r²SCAN+rVV10 predicts that the reaction O-H* + ZrCl4 → O-ZrCl3* + HCl (first ligand exchange) on hydroxylated bixbyite In2O3(111), with 3.4 bridging OH per nm² (1.78 nm² cell) has a change in outward dipole moment per cell from the pre-reaction to the post-reaction surface (any gaseous product removed) of -0.87 e Å.

r2SCAN gives interfacial diffusion of Zn at the Ru(0001)/TiN(111) coincidence interface with Ti-terminated TiN (near-coincidence 16:13 cell, rotated through 13.9°, TiN layer under 0.3% and 0.3% in-plane strain) (remark: this method missed its lab check; an idealized interface) an activation enthalpy of diffusion in the [2-1-10] direction, including any defect formation enthalpy of 3.61 eV, an activation enthalpy of diffusion in the [01-10] direction, including any defect formation enthalpy of 3.61 eV, an activation energy in the easiest direction minus the bulk value of -1.11 eV and a Qgb,min − Q_bulk + E_seg of -1.63 eV.

HSE06 predicts that interstitial O near the interface of amorphous HfO2 on amorphous In3GaZn2O8 (5.1 Å into the amorphous HfO2 from interface 1, bonded to 3 Hf + 1 O at charge +2, bonded to 3 Hf at charge -2) (remark: one site in one model; the defect moves or rebonds away from this site; a charge may be bound only by the small cell) has a spin-only total magnetic moment of the supercell, charge state +1 of 1 μ_B, an O–Hf bond length, the shortest bond of the O atom, in charge state +1 of 2.145 angstrom, an IAO partial charge on O (charge state +1) of -0.65 e and a largest local magnetic moment by Hirshfeld analysis, on O, charge state +1 of 0.45 μ_B.

transition-state theory on r²SCAN+rVV10 with PBEsol's prefactor predicts that an isolated Rh adatom at a close-packed step edge of V(110) (remark: this method missed its lab check on barriers; the adatom is metastable, as it's lower once it enters or rearranges the surface; the prefactor is assumed, and may be tenfold off) has a per-path rate constant for interlayer exchange down the step at 25 °C of 2.3e+06 s⁻¹, a per-path rate constant for interlayer exchange down the step at 100 °C of 3.4e+07 s⁻¹, a per-path rate constant for interlayer exchange down the step at 250 °C of 7.6e+08 s⁻¹ and a per-path rate constant for interlayer exchange down the step at 400 °C of 4.3e+09 s⁻¹.

HSE06 on r²SCAN geometries gives an O atom (bonded to 2 Ga and 1 Zn; to 1 In, 2 Ga and 1 Zn without the defect; 3.51 Å from the defect) at interstitial H (charge -1; as a hydroxyl; nearest metals Ga at 2.5 Å, Zn at 2.5 Å, Ga at 2.5 Å, Ga at 2.5 Å and Ga at 2.7 Å) in amorphous 1:4:1 indium-gallium-zinc oxide (remark: such values missed their lab check; a learned potential made the glass; metals trap two of the electrons, and in HSE06 such forms are almost never as stable as charge +1; includes a lasting rearrangement of the glass) a C_Q (e²qQ/h) of ¹⁷O of 4.78 MHz.

optB88-vdW on rev-vdW-DF2 geometries predicts that an ordered monolayer of the phosphonic acid C6H6F9O3P (R-PO(OH)2 → RPO3H* + ½ H2, R = 1H,1H,2H,2H-perfluorohexyl) on bare RuAl(110) (2.28 molecules per nm², 2 per cell) (remark: not checked against measurements; r2SCAN+rVV10's magnetism here may be an artefact) has a monolayer formation energy per molecule from the uncoated substrate and the vapor (negative values favorable) of -2.65 eV.

rev-vdW-DF2 gives SiH3N(CH3)2 on Si-terminated tetragonal WSi2(112) with 8.0 preadsorbed Cl atoms per nm² (supercell area of 1.24 nm²) (remark: this method missed its lab check on clean surfaces; the surface itself rearranges; the layer has a lower arrangement that the search missed; may include a further rebuilding of the surface; it binds differently on the clean surface) an adsorption energy relative to that on the clean surface (positive = destabilized) of 0.89 eV.

ωB97X-D3(BJ) predicts that the gas-phase transition state leading from RhCl3 and CH4 to the oxidative-addition product RhH(CH3)Cl3 (along the triplet reaction path) has a C-H distance (breaking bond) of 2.37 angstrom, a Mayer bond order of the breaking C–H bond of 0.02, a distance between the Rh and C atoms of the bond being made of 2.02 angstrom, a Mayer bond order between the bond-forming Rh and C atoms of 1.01, a distance between the Rh and H atoms of the bond being made of 1.53 angstrom and a Mayer bond order between the bond-forming Rh and H atoms of 0.82.

r2SCAN gives a pair of substitutional titanium (replacing cobalt) and interstitial carbon atoms in Co (Fm-3m, no. 225) (supercell of 108 sites, pair distance 2.05 Å, 4 shared host neighbours, C with 5 neighbouring Co) a d_min(C-Co) of 1.80 angstrom.

binary-encounter-Bethe (BEB) theory on G0W0 levels//ωB97X-D3(BJ) predicts that gaseous ScO(OH) (name: hydroxooxoscandium) (remark: not checked against measurements) has a maximum total EI cross section of 8.53 Å² and an E(σ_max) for electron-impact ionization of 83 eV.

r²SCAN on r²SCAN+rVV10 geometries gives a Cl atom (bonded to Ta of the surface) of adsorbed atomic Cl on bare cubic TaN(100), distorted (coverage 0.65 per nm²) (remark: the thin slab distorts; the surface is metastable, as it has a lower form) an atoms-in-molecules (AIM) charge on Cl in the ground state of -0.67 e, a QTAIM charge of Cl in the presence of the core hole, including the hole's charge of -0.01 e and an increase in the adsorbate's Bader electron population with the core hole (an overestimate of the charge transfer) of 0.34.

transition-state theory on HSE06-D3(BJ)//r²SCAN+rVV10 with a CCSD(T) cluster correction predicts that the etch step (*Ge)2(*GeH)Ge(SH) + HBr(g) → (*Ge)2(*GeH)GeBr + H2S(g) (HBr replacing SH) on germanium (100)-(2×1) surface whose dimers each carry one SH and one H, with SH always on the same side of the row (reactive Ge, pre-reaction bond lengths S 2.27, Ge 2.45, Ge 2.46, Ge 2.51 Å, 2.27 Å bond broken, 1.28 nm² supercell) (remark: r2SCAN+rVV10 missed its lab check on barriers) has a log10 reaction rate (s⁻¹ per free site, from gas, 1 Torr, 25 °C) of -7.1, a log10 reaction rate (s⁻¹ per free site, from gas, 1 Torr, 250 °C) of -3.1, a log10 reaction rate (s⁻¹ per free site, from gas, 1 Torr, 600 °C) of -1.0, a log10 of the rate constant in s⁻¹ for reaction from the adsorbed state at 25 °C of -1.5, a log10 of the rate constant in s⁻¹ for reaction from the adsorbed state at 250 °C of 4.5 and a log10 of the rate constant in s⁻¹ for reaction from the adsorbed state at 600 °C of 7.6.

LAK ΔSCF on r²SCAN geometries predicts that a Zr atom (bonded to 5 O at 2.08 to 2.18 Å, 1 F at 2.24 Å and 1 N at 2.73 Å; bonded to the added F; 2.7 Å into the amorphous ZrO2 from the electrode's outer plane) at F on O's site (1.9 Å into the amorphous ZrO2 from the electrode's outer plane) in a stack of TiN(001)/amorphous ZrO2/TiN(001) with an excess of 5.2 O atoms nm⁻² (remark: atoms' shifts narrowly missed their lab check; one small model of the interface; a final state screened by an electron from the metal, up to 1 eV under the poorly screened one; without the defect, a final state screened by an electron from the metal, up to 1 eV under the poorly screened one) has a ΔEB(Zr 3d) relative to the same atom in the defect-free system of 0.13 eV.

r2SCAN gives Ce-doped polar orthorhombic HfO2 (Pca2₁) with Ce on 6.25% of cation sites (ε = +3% (biaxial), (001) film, Hf30Ce2O64 SQS supercell, uniform P reversal, spacer and polar layers trading places) (remark: not checked against measurements) a polarization reversal barrier of 2.1 meV per formula unit, a reaction energy of polarization switching, E_final − E_initial, without dopant rearrangement of 0.0 meV per formula unit and a half of the polarisation reversal 2P_s along the c-axis of 34.8 μC/cm2.

r²SCAN molecular dynamics predicts that one impact of a neutral 25 eV Ar atom on aminated monoclinic HfO2(001), with 3.8 bridging NH2 and 3.8 bridging OH per nm², after adding 3.8 HF per nm² (normal incidence, impact parameter 0.12 Å to F (0.3 Å above the top) and 1.94 Å to Hf (0.8 Å below the top), slab at 0 K) (remark: the total energy wasn't well conserved; one trajectory, not a mean) has a peak recoil kinetic energy of any single O atom in the slab of 10.22 eV, a peak recoil kinetic energy of any single Hf atom in the slab of 0.76 eV, a peak recoil kinetic energy of any single N atom in the slab of 0.38 eV, a peak recoil kinetic energy of any single H atom in the slab of 0.14 eV and a peak recoil kinetic energy of any single F atom in the slab of 12.23 eV.

PBEsol ΔSCF on r²SCAN+rVV10 geometries gives a Si atom (bonded to 2 N and 2 C) of intact adsorbed SiMe2(NMe2)2 on bare, unpassivated (111) Cu2O (surface coverage 0.81 nm⁻²) (remark: not checked against measurements; another termination may be more stable; the surface is metastable, as it has a lower form) a Si 2p3/2 binding energy shift with respect to Si bound to 2 N and 2 C in gas-phase bis(dimethylamino)dimethylsilane of 0.66 eV.

HSE06 ΔSCF on r²SCAN+rVV10 geometries gives a surface Ga atom (bonded to 3 As, and to O of the adsorbate; 0.6 Å below the adsorbate-free surface's top heavy atom) beside intact adsorbed MoO2Cl2 on bare In0.5Ga0.5As(110) (coverage 0.69 per nm²) (remark: its lab check passed, but had no case like this; the alloy is an ordered stand-in; its calibration, in a metal, may not carry over) a Ga 2p3/2 binding energy (referenced to the vacuum level of the adsorbate-free surface, calibrated to one measured line) of 1121.80 eV.

HSE06 ΔSCF on r²SCAN+rVV10 geometries gives an O atom (in a molecule with no bond to the surface; bonded to C and Si; accepting an H bond from O; one of 2 alike) of intact adsorbed SiHMe(OEt)2 on α-cristobalite SiO2(101) slab with single (Q3) silanols at a coverage of 4.9 nm⁻² (surface coverage 0.61 nm⁻²) (remark: its lab check passed, but had no case like this) an O 1s binding energy (referenced to the vacuum level of the adsorbate-free surface, calibrated to one measured line) of 538.17 eV and an O 1s binding energy shift relative to the substrate peak of 0.22 eV.

DD-r²SCAN predicts that a Mo_Ge center in rutile GeO2 (N↑ − N↓ equivalent to 1 μB at q = +1 and 2 μB at q = 0) (remark: such values missed their lab check) has an energy released on relaxing charge state +1 from the equilibrium geometry of charge state 0 to its own of 0.89 eV, a SHR in charge state +1, from the geometry of charge state 0 of 11, an effective phonon energy ħΩ in charge state +1, along the +1/0 configuration coordinate of 80 meV, an energy released on relaxing charge state 0 from the equilibrium geometry of charge state +1 to its own of 0.90 eV, a SHR in charge state 0, from the geometry of charge state +1 of 11 and an effective phonon energy ħΩ in charge state 0, along the +1/0 configuration coordinate of 80 meV.

r2SCAN gives a nearest-neighbor F_O–B_Be pair in wurtzite BeO (P63mc, no. 186) (defect charge of 0) a 2-atom average of the O net atomic charge (Bader) at 3.4 Å from the defect center of -1.72 e, a 2-atom average of the O net atomic charge (Bader) at 3.7 Å from the defect center of -1.72 e, a Bader effective charge of an individual O atom at a distance of 3.9 Å from the defect center of -1.74 e, a Bader effective charge of an individual O atom at a distance of 4.5 Å from the defect center of -1.72 e and a Bader effective charge of an individual Be atom at a distance of 5.3 Å from the defect center of 1.72 e.

r²SCAN + Kubo-Greenwood on PBEsol geometries gives Sn randomly substituted for Si in TiSi2 (Fddd, no. 70) (c = 11.9/100 per lattice site, or 18% relative to Si sites only, static ions, directional average) (remark: over 15% unsure, as the sampled cells differ) a residual resistivity ρ0 of 20.1 μΩ cm and a residual resistivity per unit defect concentration of 1.7 μΩ cm per % of sites.

HSE06 ΔSCF on r²SCAN geometries gives a Fe_i center in 4H-SiC (4H polytype, charge +2, atom: Fe with 6 Si at 2.11 to 2.62 Å and 6 C at 2.13 to 2.18 Å, part of the defect) (remark: such values missed their lab check, which had only other elements) a Fe 2p BE shift referenced to the Fe_i defect with charge -2 of 5.82 eV.

r²SCAN ΔSCF on HSE06 geometries predicts that an N atom (bonded to 3 Si at 1.66 to 1.85 Å; 1.7 Å from the defect's centre; 3.6 Å into the amorphous Si3N4 from the interface at the N face (000-1) of Al0.25Ga0.75N) at a Si dangling bond (backed by three N) (charge +1; 4.9 Å into the amorphous Si3N4 from the interface at the N face (000-1) of Al0.25Ga0.75N) in a stack of Si3N4/Al0.25Ga0.75N structure with polar interfaces (remark: atoms' shifts narrowly missed their lab check; one small model of the interface) has a ΔEB(N 1s) relative to the same atom in the defect-free system of 1.14 eV.

LDA gives Ti-doped polar orthorhombic Hf0.75Zr0.25O2 (Pca2₁) with Ti on 6.25% of cation sites (stress-free, Hf23Zr7Ti2O64 SQS supercell, one configuration) (remark: not checked against measurements) a one third of the trace of the optical dielectric tensor of 5.39.

rev-vdW-DF2 predicts that CH2CHCHC on η2-CuAl(001), Al/Cu termination, axes chosen so that b < c < a (remark: this method missed its lab check) has a formation energy w.r.t. CH4(g) + H2(g) of 4.60 eV.

PBEsol on HSE06 geometries predicts that a Bi_La center in hexagonal La2O3 (charge +1, spin 1/2, about C3v symmetry, nucleus: O with 1 Bi at 2.14 Å and 3 La at 2.42 to 2.43 Å, 2.75 Å from the atom with the most spin) (remark: this charge is never the stable one) has an a_iso(¹⁷O) of 1.81 MHz, a ¹⁷O anisotropic HFCC A_aniso (A∥ = A_iso + 2A_aniso) of -1.97 MHz, a ¹⁷O NQCC of -3.60 MHz and a ∫(ρ↑ − ρ↓) dV over the atom's Voronoi cell of 0.010 electrons.

HSE06 predicts that oxygen vacancy near the a-SiO2/a-InGaZnO4 interface (model 2) (2-coordinated site (all Si) in a-SiO2, 5.7 Å away from interface 2, EF at the top of the a-InGaZnO4 valence band, μ set by molecular O2) (remark: one site in one model; a lower state of another sort isn't counted; not checked against measurements) has a formation energy (q = +2) of 0.60 eV.

rev-vdW-DF2 predicts that the bond-breaking step that turns adsorbed SiFI2 into adsorbed SiI2 plus fluorine adatom on Si/Ti-terminated Ti5Si3(0001) (remark: the saddle has no imaginary mode on a rigid slab; the program warned about an electronic state; the barrier may be too low, as DFT didn't follow the whole path) has a d(F–Si) at the transition state for the bond being cleaved of 2.87 angstrom, a total net Bader charge of the adsorbed species in the TS geometry of -1.35 e and a ZPE correction to Ea,fwd of -0.02 eV.

LAK on r²SCAN geometries gives an In atom (bonded to 5 O and 1 H; to 5 O without the defect; 2.00 Å from the defect) at interstitial H (charge -1; as H on metal; nearest metals In at 1.8 Å, In at 2.0 Å, Zn at 2.5 Å, Zn at 2.7 Å and In at 2.9 Å) in amorphous In-Ga-Zn oxide (In:Ga:Zn = 5:1:3) (remark: such values missed their lab check, which had only other elements; a learned potential made the glass; usually not the lowest form at this charge) a C_Q(¹¹⁵In) of 192 MHz.

ωB97M-V//ωB97X-D3(BJ) predicts that the reactant adduct in the vapor-phase ligand-exchange step SiH3Br + AlH3 → SiH4 + AlH2Br (2S+1 = 1) (remark: not checked against measurements) has an enthalpy minus the summed enthalpies of the isolated reactants, all at 298 K of -33.4 kJ mol⁻¹.

B2GP-PLYP-D3(BJ)//ωB97X-D3(BJ) gives gaseous Mn(iPr-amd)2 (name: bis(N,N'-diisopropylacetamidinato)manganese) (remark: not checked against measurements) a VIE of 6.98 eV and an adiabatic IE of 6.14 eV.

r2SCAN predicts that an Rh atom inserted into amorphous Ta2O5 (net charge +3, Fermi energy at midgap, cell average over ground-state sites) (remark: not checked against measurements; a learned potential made the glass) has a solution energy referenced to bulk Rh of 1.37 eV and a formation energy with μ_Rh set to the energy of an isolated Rh atom of -4.04 eV.